DFT results

compound; symmetry; method; result
TaV4Fe5; P4/mmm; r²SCAN; "unscreened plasma energy of free electrons 4.35 eV; least unscreened plasma energy over polarisations 3.37 eV; lowest plasmon 16.51 eV; sunlight absorbed by an opaque piece 41 %; daylight through a 10 nm film 25 %; width of hyperbolic range 0.00 eV"
ZrNb2Mo; Immm; r²SCAN; "wavelength (dip in reflectance) 440 nm; reflectance (dip in reflectance) 54 %"
Cu2PtAl; F-43m; r²SCAN; "interband ε2 (0.5 eV) 60; interband ε2 (0.75 eV) 25; interband ε2 (1 eV) 9.0; interband ε2 (1.25 eV) 4.7; interband ε2 (1.5 eV) 2.6; interband ε2 (2 eV) 4.8"
cadmium diphosphide; P21/c; r²SCAN; "elastic constant (C11) 100 GPa; elastic constant (C12) 50.1 GPa; elastic constant (C13) 45.1 GPa; elastic constant (C22) 94.0 GPa; elastic constant (C23) 25.8 GPa; elastic constant (C33) 106 GPa"